First-principles data

Q: What does r2SCAN give for Ta7Rh6 (R-3m, No. 166)?
A: The DOS within ~0.4 eV of E_F is 0.811 states/eV per atom.